DFT results

InGaZnO4 in a low-density amorphous state at 5.53 g/cm³, 10 non-hydroxyl O atoms (those within 4 Å of the defect) at interstitial H (charge -1; as a hydroxyl; nearest metals In at 2.5 Å, Ga at 2.6 Å, In at 2.8 Å, In at 2.8 Å and Zn at 2.9 Å) by r2SCAN (remark: not checked against measurements; a learned potential made the glass; it may ionize in a larger cell; metals trap two of the electrons, and in HSE06 such forms are almost never as stable as charge +1; without the cell's charged background, about 0.2 eV higher per unit of positive charge) => mean initial-state O 1s binding-energy shift (relative to the same atoms without the defect) -0.15 eV
amorphous In-Ga-Zn oxide (In:Ga:Zn = 4:1:1), 11 non-hydroxyl O atoms (those within 4 Å of the defect) at interstitial H (charge +1; as a hydroxyl; nearest metals In at 2.7 Å, In at 2.7 Å, In at 2.8 Å, In at 3.0 Å and In at 3.1 Å) by r2SCAN (remark: not checked against measurements; a learned potential made the glass; the structure isn't a minimum in HSE06; includes a lasting rearrangement of the glass; without the cell's charged background, about 0.2 eV higher per unit of positive charge) => mean initial-state O 1s binding-energy shift (relative to the same atoms without the defect) -0.01 eV
non-crystalline In–Ga–Zn oxide with [In]:[Ga]:[Zn] = 2:1:1, 15 O atoms (those within 4 Å of the defect) at an O vacancy holding one H (charge -1; as H on metal; the missing O was bonded to 2 In and 1 Ga; nearest metals In at 1.9 Å, Ga at 2.1 Å, In at 2.3 Å, Zn at 2.7 Å and Zn at 3.2 Å) by r2SCAN (remark: not checked against measurements; a learned potential made the glass; it may ionize in a larger cell; metals trap two of the electrons, and in HSE06 such forms are almost never as stable as charge +1; without the cell's charged background, about 0.2 eV higher per unit of positive charge) => mean initial-state O 1s binding-energy shift (relative to the same atoms without the defect) -0.08 eV
non-crystalline In–Ga–Zn oxide with [In]:[Ga]:[Zn] = 3:1:2, 11 O atoms (those within 4 Å of the defect) at interstitial H (charge -1; as H on metal; nearest metals Zn at 1.7 Å, Ga at 1.8 Å, In at 2.6 Å, Ga at 3.2 Å and Zn at 3.2 Å) by r2SCAN (remark: not checked against measurements; a learned potential made the glass; usually not the lowest form at this charge; without the cell's charged background, about 0.2 eV higher per unit of positive charge) => mean initial-state O 1s binding-energy shift (relative to the same atoms without the defect) -0.26 eV